Mg2MnGeO6 in R3, no. 146
functional: r2SCAN+U
heat of formation: -2.3 eV/atom

Cs2Ba2Mn3TeO12 in P-3m1, no. 164
functional: r2SCAN+U
heat of formation: -2.1 eV/atom

K3(SH)2(SeH) in P-1, no. 2
functional: DFT-r2SCAN
calculated smallest direct gap: 3.66 eV
calculated fundamental gap including spin–orbit effects: 3.59 eV

Rh3Ga4 in P4/mmm, (100) surface
functional: r2SCAN+rVV10
γ_surf: 1.5 J/m^2

KTbGeSeS3 in P212121
functional: a learned potential, on slabs that it relaxed and DFT didn't
mean surface energy γ of the equilibrium morphology (slabs relaxed by ML force field, not by DFT): 0.35 J/m^2
relative area of the predominant {hkl} family on the equilibrium crystal shape (ECS), from MLIP-optimized slabs without DFT reoptimization: 42 %
equilibrium morphology flatness from MLFF-optimised slabs without DFT re-optimisation: 1.96
elongation of the equilibrium crystal shape from slabs relaxed with a machine-learned potential rather than DFT: 1.34
sphericity of the equilibrium crystal shape from slabs relaxed with a machine-learning potential rather than DFT: 0.82

KBa6Sr8Gd(O2)16 in P1
functional: DFT-HSE06
calculated band-gap energy: 4.8 eV

rhombohedral KNbO3 in R3m, no. 160, (10-10) face
functional: r2SCAN+rVV10
γ_surf: 1.1 J/m^2

ZnMn2O3 in C2/m, no. 12
functional: DFT-HSE06
calculated band-gap energy: 1.8 eV